DFT results

In2Ta3S6 in P321 by r2SCAN meta-GGA -> ΔHf -1.07 eV/atom
HfGeO4 in P2_1/c by r2SCAN meta-GGA -> ΔHf -2.63 eV/atom
LiMg5Nb5O17(SO4) in Cc by r2SCANh -> ΔHf -2.74 eV/atom
InGa3Sb3As in Pmn2_1 by HSE06 hybrid DFT -> ΔHf -0.26 eV/atom
Ta3VNi2 in Fmm2 by r2SCAN meta-GGA -> ΔHf -0.18 eV/atom
Mn3Al in I4/mmm by r2SCAN meta-GGA -> ΔHf -0.19 eV/atom
Ni2GaSi in P-6m2 by r2SCAN meta-GGA -> ΔHf -0.45 eV/atom
B2 RhZn by r2SCAN meta-GGA -> ΔHf -0.44 eV/atom